With GFN1-xTB (tight binding), we obtain for Ru12RhPd [P2/m, #10] a ΔE_mix vs. R-3m PdRu6 and R-3m RhRu6 of 4.275 meV atom⁻¹.